With PBEsol, we obtain for Fe$_4$Ni$_{10}$PdPt [P2/m] a cell volume per atom of 11 Å³ per atom.
With PBEsol, we obtain for HfN$_2$V$_2$W [P4mm] a cell volume per atom of 11 Å³ per atom.
Calculations on Bi$_3$SbTi$_4$ [R3] with HSE12s yield a cell volume per atom of 21 Å³ per atom.
With r²SCAN+D4, we obtain for Au5Cu6Zn [Immm] a cell volume per atom of 14 Å³ per atom.
Calculations on CdSTe$_2$Zn$_2$ [Cm] with r2SCAN yield a cell volume per atom of 27 Å³ per atom.
Calculations on B$_2$CrNb [Pm] with r2SCAN yield a cell volume per atom of 10 Å³ per atom.
With PET-MAD-S 1.6 (machine-learned potential), we obtain for As$_2$AuPdSr [P4/nmm] a cell volume per atom of 21 Å³ per atom.
Calculations on Bi$_2$PtSr$_6$ [P$\bar{6}$2m] with r2SCAN yield a cell volume per atom of 37 Å³ per atom.